1. CaCu5-type LaNi5: r²SCAN electric field gradient Vzz at La 6.95 ×10²¹ V/m², quadrupole asymmetry parameter for lanthanum 0.00, size of the La NMR quadrupolar coupling CQ 34.6 MHz, highest ν_NQR(La) 7.42 MHz
2. BaZnSi in P6_3/mmc: r²SCAN electric field gradient Vzz at Zn 11.7 ×10²¹ V/m², quadrupole asymmetry parameter for zinc 0.00, size of the Zn NMR quadrupolar coupling CQ 34.5 MHz, highest ν_NQR(Zn) 10.3 MHz, electric field gradient Vzz at Si -0.83 ×10²¹ V/m², quadrupole asymmetry parameter for silicon 0.00
3. Mn5Cr(PO4)6 in P1: r²SCAN+U electric field gradient Vzz at Cr 1.50 ×10²¹ V/m², quadrupole asymmetry parameter for chromium 0.41, size of the Cr NMR quadrupolar coupling CQ 5.42 MHz, highest ν_NQR(Cr) 2.79 MHz
4. Tl2PuO2F4 in C2/m: r²SCAN+U electric field gradient Vzz at F 4.57 ×10²¹ V/m², quadrupole asymmetry parameter for fluorine 0.70
5. V2MoSe6 in C2/m: r²SCAN+rVV10 electric field gradient Vzz at V -5.05 ×10²¹ V/m², quadrupole asymmetry parameter for vanadium 0.27, size of the V NMR quadrupolar coupling CQ 6.34 MHz, highest ν_NQR(V) 1.35 MHz, electric field gradient Vzz at Mo -9.56 ×10²¹ V/m², quadrupole asymmetry parameter for molybdenum 0.46
6. Cs4PbMg3F12 in R-3m: r²SCAN electric field gradient Vzz at Pb 1.22 ×10²¹ V/m², quadrupole asymmetry parameter for lead 0.00
7. Ba2YbCu3O7 in Pmmm: r²SCAN electric field gradient Vzz at Ba 10.9 ×10²¹ V/m², quadrupole asymmetry parameter for barium 0.89, size of the Ba NMR quadrupolar coupling CQ 62.4 MHz, highest ν_NQR(Ba) 35.1 MHz
8. C14H12ClN3OS in P-1: r²SCAN+rVV10 electric field gradient Vzz at O -16.5 ×10²¹ V/m², quadrupole asymmetry parameter for oxygen 0.07, size of the O NMR quadrupolar coupling CQ 10.2 MHz, highest ν_NQR(O) 3.07 MHz, electric field gradient Vzz at S 20.3 ×10²¹ V/m², quadrupole asymmetry parameter for sulfur 0.91